Simulation summary

A Cl-for-C substitution (Cl_C) (site 3 of 4) in TiHfCN (No. 6) (12.5% Cl) was studied in r²SCAN, where its DOS within ~0.4 eV of EF equals 0.316 states/eV per atom.